Computed values

| Crystal | System | Method | Remark | Result |
|---|---|---|---|---|
| isolated system of one neutral germanium atom and one neutral indium atom | zero of energy at infinitely separated atoms, lowest electronic state obtained | scalar-relativistic MP2 | not checked against measurements | energy relative to the separated atoms at R = 1.4 Å 27.60 eV; energy relative to the separated atoms at R = 1.5 Å 17.56 eV; energy relative to the separated atoms at R = 1.6 Å 10.96 eV; energy relative to the separated atoms at R = 1.8 Å 3.616 eV; energy relative to the separated atoms at R = 2 Å 0.427 eV; energy relative to the separated atoms at R = 2.2 Å -1.298 eV |
| an isolated pair of neutral Ga and Hf atoms | lowest electronic state found, relative to the separate atoms | scalar-relativistic CCSD(T) | not checked against measurements | energy relative to the separated atoms at R = 0.9 Å 267.3 eV |
| an isolated pair of neutral Lu and Pt atoms | lowest electronic state found, relative to the separate atoms | scalar-relativistic ωB97M-V | not checked against measurements | energy relative to the separated atoms at R = 1 Å 277.0 eV |
| isolated system of one neutral technetium atom and one neutral lanthanum atom | zero of energy at infinitely separated atoms, lowest electronic state obtained | scalar-relativistic CCSD(T) | not checked against measurements; less sure, as one determinant describes the pair poorly | energy relative to the separated atoms at R = 0.8 Å 653.8 eV |
| an isolated pair of neutral Si and Hf atoms | lowest electronic state found, relative to the separate atoms | scalar-relativistic PBE0 | not checked against measurements | energy relative to the separated atoms at R = 0.25 Å 9477.8 eV; energy relative to the separated atoms at R = 0.3 Å 6003.7 eV; energy relative to the separated atoms at R = 0.35 Å 4002.7 eV; energy relative to the separated atoms at R = 0.4 Å 2781.2 eV; energy relative to the separated atoms at R = 0.45 Å 1983.6 eV; energy relative to the separated atoms at R = 0.5 Å 1434.3 eV |
| an isolated pair of neutral Ne and Mn atoms | lowest electronic state found, relative to the separate atoms | scalar-relativistic PBE0 | not checked against measurements | energy relative to the separated atoms at R = 1.5 Å 5.310 eV; energy relative to the separated atoms at R = 1.6 Å 3.552 eV; energy relative to the separated atoms at R = 1.8 Å 1.749 eV; energy relative to the separated atoms at R = 2 Å 0.972 eV; energy relative to the separated atoms at R = 2.2 Å 0.581 eV; energy relative to the separated atoms at R = 2.4 Å 0.354 eV |
| an isolated pair of neutral Zn and Nb atoms | lowest electronic state found, relative to the separate atoms | scalar-relativistic r²SCAN | not checked against measurements | energy relative to the separated atoms at R = 2.2 Å 0.218 eV; energy relative to the separated atoms at R = 2.4 Å -0.316 eV; energy relative to the separated atoms at R = 2.6 Å -0.547 eV |
| an isolated pair of neutral Ne and Nb atoms | lowest electronic state found, relative to the separate atoms | scalar-relativistic CCSD(T) | not checked against measurements | energy relative to the separated atoms at R = 1.3 Å 19.93 eV; energy relative to the separated atoms at R = 1.4 Å 12.93 eV; energy relative to the separated atoms at R = 1.5 Å 8.369 eV; energy relative to the separated atoms at R = 1.6 Å 5.457 eV; energy relative to the separated atoms at R = 1.8 Å 2.146 eV; energy relative to the separated atoms at R = 2 Å 0.833 eV |
| an isolated pair of neutral Ca and Sn atoms | lowest electronic state found, relative to the separate atoms | scalar-relativistic MP2 | not checked against measurements | energy relative to the separated atoms at R = 0.3 Å 6799.1 eV; energy relative to the separated atoms at R = 0.35 Å 4584.3 eV; energy relative to the separated atoms at R = 0.4 Å 3220.3 eV; energy relative to the separated atoms at R = 0.45 Å 2338.7 eV; energy relative to the separated atoms at R = 0.5 Å 1749.3 eV; energy relative to the separated atoms at R = 0.6 Å 1017.2 eV |
| an isolated pair of neutral Ne atoms | lowest electronic state found, relative to the separate atoms | scalar-relativistic r²SCAN | this method missed its lab check on noble gases' repulsion below 80 eV | energy relative to the separated atoms at R = 2.4 Å 0.029 eV; energy relative to the separated atoms at R = 2.6 Å 0.002 eV |
| an isolated pair of neutral Zr and Lu atoms | lowest electronic state found, relative to the separate atoms | scalar-relativistic CCSD(T) | not checked against measurements; less sure, as one determinant describes the pair poorly | energy relative to the separated atoms at R = 2 Å 1.042 eV; energy relative to the separated atoms at R = 2.2 Å -0.442 eV |
| isolated system of one neutral bromine atom and one neutral platinum atom | zero of energy at infinitely separated atoms, lowest electronic state obtained | scalar-relativistic MP2 | not checked against measurements; lacks spin-orbit coupling, which matters here | energy relative to the separated atoms at R = 1.8 Å 0.712 eV; energy relative to the separated atoms at R = 2 Å -2.223 eV; energy relative to the separated atoms at R = 2.2 Å -2.950 eV |
| isolated system of one neutral chromium atom and one neutral manganese atom | zero of energy at infinitely separated atoms, lowest electronic state obtained | scalar-relativistic LDA | not checked against measurements | energy relative to the separated atoms at R = 0.2 Å 11063.1 eV; energy relative to the separated atoms at R = 0.25 Å 6737.2 eV; energy relative to the separated atoms at R = 0.3 Å 4304.0 eV; energy relative to the separated atoms at R = 0.35 Å 2891.2 eV; energy relative to the separated atoms at R = 0.4 Å 2036.3 eV; energy relative to the separated atoms at R = 0.45 Å 1482.9 eV |
| isolated system of one neutral arsenic atom and one neutral yttrium atom | zero of energy at infinitely separated atoms, lowest electronic state obtained | scalar-relativistic CCSD(T) | not checked against measurements; less sure, as one determinant describes the pair poorly | energy relative to the separated atoms at R = 1.4 Å 31.24 eV |
| isolated system of one neutral cadmium atom and one neutral iridium atom | zero of energy at infinitely separated atoms, lowest electronic state obtained | scalar-relativistic MP2 | not checked against measurements | energy relative to the separated atoms at R = 0.9 Å 452.3 eV; energy relative to the separated atoms at R = 1 Å 283.5 eV |
| an isolated pair of neutral Ba and La atoms | lowest electronic state found, relative to the separate atoms | scalar-relativistic PBE0 | not checked against measurements | energy relative to the separated atoms at R = 0.8 Å 794.6 eV; energy relative to the separated atoms at R = 0.9 Å 509.5 eV; energy relative to the separated atoms at R = 1 Å 340.1 eV; energy relative to the separated atoms at R = 1.1 Å 235.8 eV; energy relative to the separated atoms at R = 1.2 Å 167.5 eV; energy relative to the separated atoms at R = 1.3 Å 120.1 eV |